Computed values

crystal, symmetry, case, method, result
BiSbS3, -, "sheet, +1.5% uniaxial strain in its plane, at right angles to a shortest lattice vector, other dimensions held", PET-OMat-S (machine-learned potential), "energy relative to the unstrained cell 1.227 meV/atom; uniaxial stress, positive in tension 0.947 N/m"
SmCo2Ge2, I4/mmm, -2.4% biaxial strain in the (001) plane, MACE-MPA-0 (machine-learned potential), "energy relative to the unstrained cell 9.585 meV/atom; mean in-plane stress, positive in tension -3.903 GPa"
AsMn2SbO6, "R3m, no. 160", +3% biaxial (0001) strain at constant perpendicular cell length, PET-OMat-S (machine-learned potential), "energy relative to the unstrained cell 15.84 meV/atom; mean in-plane stress, positive in tension 5.726 GPa"
ZrTa8AlC6, "P-6m2, no. 187", +1.6% biaxial (0001) strain at constant perpendicular cell length, SevenNet-l3i5 (machine-learned potential), "energy relative to the unstrained cell 9.787 meV/atom; mean in-plane stress, positive in tension 7.046 GPa"
Cs4PbSnSe6, "Cm, no. 8", +3% biaxial (001) strain at constant perpendicular cell length, DFT-PBE, "energy relative to the unstrained cell 4.649 meV/atom; mean in-plane stress, positive in tension 0.559 GPa"
tetragonal hafnium oxide, -, +0.75% biaxial strain parallel to (001), DFT (LDA), "energy relative to the unstrained cell 2.202 meV/atom; mean in-plane stress, positive in tension 4.787 GPa"
LaYAl2O6, R32, -2% biaxial strain in the (0001) plane, PET-MAD-S 1.6 (machine-learned potential), "energy relative to the unstrained cell 12.71 meV/atom; mean in-plane stress, positive in tension -9.951 GPa"
PtBrCl, "Cc, no. 9", +0.5% biaxial strain parallel to (010), rev-vdW-DF2, "energy relative to the unstrained cell 0.142 meV/atom; mean in-plane stress, positive in tension 0.283 GPa"
MgMnSe2, "Cm, no. 8", +1.5% biaxial strain parallel to (001), PET-OMat-S+D3(BJ) (machine-learned potential), "energy relative to the unstrained cell 1.981 meV/atom; mean in-plane stress, positive in tension 0.818 GPa"
wurtzite aluminum antimonide, "P6_3mc, no. 186", "+3% shear, axes [11-20] and [0001]", DFT-PBE, energy relative to the unstrained cell 1.943 meV/atom; shear stress 0.685 GPa
monoclinic gadolinium oxide, "C2/m, no. 12", -3.6% biaxial strain parallel to (001), CHGNet 0.3.0 (machine-learned potential), "energy relative to the unstrained cell 27.89 meV/atom; mean in-plane stress, positive in tension -8.711 GPa"
WMoGeSi3, "Amm2, no. 38", uniaxial strain ∥ [010]: -2.25%, DFT-PBE, "energy relative to the unstrained cell 9.590 meV/atom; uniaxial stress, positive in tension -9.908 GPa"
LuScSi2O7, "C2, no. 5", "+5.4% shear, axes [010] and [001]", DFT-r2SCAN, energy relative to the unstrained cell 8.597 meV/atom; shear stress 4.255 GPa
thortveitite-type indium germanate, "C2/m, no. 12", uniaxial strain ∥ [001]: -0.5%, PBE+D3(BJ), "energy relative to the unstrained cell 0.130 meV/atom; uniaxial stress, positive in tension -0.618 GPa"
In3GaO6, "R3, no. 146", +1.6% biaxial strain parallel to (10-10), DFT-PBEsol, "energy relative to the unstrained cell 4.488 meV/atom; mean in-plane stress, positive in tension 3.980 GPa"
Ni6GeSi, P4/mmm, -1% uniaxial strain along [001], PET-OMat-S (machine-learned potential), "energy relative to the unstrained cell 0.629 meV/atom; uniaxial stress, positive in tension -1.846 GPa"
In6Se7, "P2_1/m, no. 11", +0.8% biaxial strain parallel to (001), PET-OMAD-S (machine-learned potential), "energy relative to the unstrained cell 0.679 meV/atom; mean in-plane stress, positive in tension 0.520 GPa"
Rb6GaAlO6, "Cm, no. 8", -1.2% biaxial strain parallel to (001), MACE-MPA-0 (machine-learned potential), "energy relative to the unstrained cell 0.799 meV/atom; mean in-plane stress, positive in tension -0.511 GPa"
Sn3Ge5, Pm, +0.5% biaxial strain in the (001) plane, GFN1-xTB (tight binding), "energy relative to the unstrained cell 0.352 meV/atom; mean in-plane stress, positive in tension 0.411 GPa"
3R-molybdenum diselenide, -, +1% biaxial (0001) strain at constant perpendicular cell length, DFT (LDA), "energy relative to the unstrained cell 2.865 meV/atom; mean in-plane stress, positive in tension 2.295 GPa"
Ir2GaSb, P-6m2, +1.5% shear strain between [11-20] and [1-100], PET-MAD-S 1.6 (machine-learned potential), energy relative to the unstrained cell 0.179 meV/atom; shear stress 0.269 GPa
MoSTe, "R3m, no. 160", +3.6% biaxial strain parallel to (0001), PET-OMat-S+D3(BJ) (machine-learned potential), "energy relative to the unstrained cell 34.99 meV/atom; mean in-plane stress, positive in tension 7.277 GPa"
Mg3PAs, "Pmm2, no. 25", +3% biaxial (001) strain at constant perpendicular cell length, PET-OMat-S (machine-learned potential), "energy relative to the unstrained cell 14.94 meV/atom; mean in-plane stress, positive in tension 3.211 GPa"
Mg2Zn3O5, Imm2, -2% uniaxial strain along [100], rigid-ion Morse (force field), "energy relative to the unstrained cell 1.471 meV/atom; uniaxial stress, positive in tension -2.044 GPa"